Crystal; Space group; Theory; Result
GaMg2Zn; No. 123; r²SCAN; "mean Bader charge (Mg) 1.52 e; mean Bader charge (Zn) -1.35 e; mean Bader charge (Ga) -1.68 e"
RhZnZr; No. 63; r²SCAN; "mean Bader charge (Zr) 1.62 e; mean Bader charge (Rh) -1.56 e; mean Bader charge (Zn) -0.06 e"
BiCa2Ge2; No. 65; r²SCAN+rVV10; "mean Bader charge (Ca) 1.37 e; mean Bader charge (Ge) -0.93 e; mean Bader charge (Bi) -0.89 e"
NaLi2(NH)(NH2); Pm; r²SCAN; "mean Bader charge (Na) 0.84 e; mean Bader charge (Li) 0.87 e; mean Bader charge (N) -1.65 e; mean Bader charge (H) 0.24 e"
BiS3Sb; No. 62; r²SCAN+rVV10; "mean Bader charge (Bi) 1.35 e; mean Bader charge (Sb) 1.28 e; mean Bader charge (S) -0.88 e"
Mg8NiSn2; Immm; r²SCAN; "mean Bader charge (Mg) 1.40 e; mean Bader charge (Ni) -5.08 e; mean Bader charge (Sn) -3.08 e"
Ag3In2Y4; No. 12; r²SCAN; "mean Bader charge (Y) 1.52 e; mean Bader charge (Ag) -1.24 e; mean Bader charge (In) -1.18 e"
ordered YGa1.5Al1.5; No. 47; r²SCAN; "mean Bader charge (Y) 1.37 e; mean Bader charge (Ga) -0.78 e; mean Bader charge (Al) -0.13 e"